{"formula": "La8As4PSe3", "sg": "R-3m", "case": "neutral missing arsenic atom (site 1 of 2), 32-atom simulation cell, with respect to the elemental phases", "xc": "DFT (r2SCAN)", "formation energy [eV]": 4.33}
{"formula": "Ti3Al", "sg": "I4/mmm", "case": "(100) surface, 3.9 Å film", "xc": "DFT-PBEsol", "density of states within about 0.2 eV of the Fermi level [states/eV per atom]": 1.429}
{"formula": "Cu3CoTi4", "sg": "I4mm", "xc": "PET-OMat-S (machine-learned potential)", "volume [Å³ per atom]": 14.1}
{"formula": "InTiHf2C", "sg": "P4/mmm", "case": "neutral missing carbon atom, 30-atom supercell", "xc": "hybrid DFT (HSE06)", "density of states within about 0.4 eV of the Fermi level [states/eV per atom]": 0.522}